Simulation summary

crystal  space group  system  theory  remark  result
S3Sb3Se  P-1  free carriers (electrons)  r2SCAN + SOC  The undoped crystal's own electrons and holes change the coefficient by 10 μV/K or more up to 10²¹ per cm³ at 300 K, up to 10²¹ at 600 K and up to 10²¹ at 900 K, and the second set's often at heavier doping and lower temperature too. Those values, of which some even have their sign reversed, hang on the overlap, and on giving electrons and holes the same relaxation time. r2SCAN can close a real gap. HSE06 gives these bands no gap  900 K Seebeck coefficient when doped to 1e+18 carriers per cubic centimeter -5 μV/K; 900 K Seebeck coefficient when doped to 1e+19 carriers per cubic centimeter -5 μV/K; 900 K Seebeck coefficient when doped to 1e+20 carriers per cubic centimeter -4 μV/K; 900 K Seebeck coefficient when doped to 1e+21 carriers per cubic centimeter 2 μV/K
MgHg2Se3  Imm2  holes  HSE06 + SOC  -  900 K Seebeck coefficient when doped to 1e+18 carriers per cubic centimeter 609 μV/K; 900 K Seebeck coefficient when doped to 1e+19 carriers per cubic centimeter 480 μV/K; 900 K Seebeck coefficient when doped to 1e+20 carriers per cubic centimeter 290 μV/K; 900 K Seebeck coefficient when doped to 1e+21 carriers per cubic centimeter 128 μV/K
Cu3NbSe3Te  R3m  -  r2SCAN  signs depend on the cell's orientation  ionic part of the EO coefficient r33 0.08 pm/V; ionic part of the EO coefficient r13 -0.08 pm/V; ionic part of the EO coefficient r51 -0.30 pm/V; ionic part of the EO coefficient r22 -0.07 pm/V
ullmannite-type PdSSb  -  -  PBEsol + SOC  -  bulk resistivity at room temperature 53.0 μΩ-cm
K2PdS2  Immm  for T = 600 K  r2SCAN  -  third-order force as a percentage of the second-order force for classical thermal displacements 30; Γ_4ph as a percentage of Γ_total for heat-carrying phonons 22; tunnelling contribution as a percentage of thermal conductivity 9
B1 yttrium nitride  -  -  r2SCAN  -  ν of the strongest IR band 192 cm⁻¹; intensity of the strongest infrared line 4442 km/mol; total integrated IR intensity 4442 km/mol; highest infrared-active longitudinal optical mode frequency 551 cm⁻¹
Ba2TiSe2S2  I4/mmm  electrons  r2SCAN + SOC  The undoped crystal's own electrons and holes change the coefficient by 10 μV/K or more up to 10¹⁹ per cm³ at 300 K, up to 10²⁰ at 600 K and up to 10²⁰ at 900 K, and the second set's often at heavier doping and lower temperature too. Those values hang on the gap, and on giving electrons and holes the same relaxation time. r2SCAN can close a real gap. HSE06 gives these bands a gap of 0.36 eV  900 K Seebeck coefficient when doped to 1e+18 carriers per cubic centimeter -38 μV/K; 900 K Seebeck coefficient when doped to 1e+19 carriers per cubic centimeter -42 μV/K; 900 K Seebeck coefficient when doped to 1e+20 carriers per cubic centimeter -70 μV/K
AgMnCrS4  Imma  at 600 K  r2SCAN  -  phonon frequency at which cumulative κ_lat reaches 50% of the total 47 cm⁻¹; phonon frequency at which cumulative κ_lat reaches 90% of the total 167 cm⁻¹